Simulation summary

TlBaScBr6 (P321) / HSE / calculated Eg 4.10 eV
β-LaSc3(BO3)4 (R32) / r²SCAN, static, by perturbation theory / static Kurtz–Perry effective NLO coefficient dKP 1.61 pm/V / largest zero-frequency second-harmonic coefficient d for co-polarized fields 2.34 pm/V
YRuB2 (Pnma) / r²SCAN+rVV10 / net magnetic moment μ 0.00 Bohr magnetons per atom
PbHgO3 (R-3c) / GGA-PBEsol / formation enthalpy -0.64 eV/atom
KZnP (P6_3/mmc) / HSE / net magnetic moment μ 0.00 Bohr magnetons per atom
Mg3Pd3SnSb2 (I-4m2) / r²SCAN / net magnetic moment μ 0.00 Bohr magnetons per atom
PbCl2-type BaBrCl (Pnma) / r²SCAN, of the electrons alone / optical birefringence 0.006 / optical index n 1.826
KSb(BO3)2 (R-3), gap: HSE06, wavelength: 589, thickness: 500 / r²SCAN with independent particles and HSE06's gap, at 589 nm / index of refraction at λ = 589 nm (if hν is below the direct bandgap) 1.67 / refractive-index anisotropy Δn at 589 nm (when below the direct energy gap) 0.089
InGaS2 (Cm) / r²SCAN, of the electrons alone / optical birefringence 0.332 / optical index n 2.587
Li2TlAs (R3m) / r²SCAN / crystal density 6.04 g/cm³ / energy of cohesion 2.51 eV/atom
TaTc (Pm-3m) / GGA-PBEsol / square-wire resistivity ρ (w = 8 nm, T = 300 K, SOC included) 20.1 micro-ohm cm
CaPt4Si4 (I422) / r²SCAN / formation enthalpy -0.85 eV/atom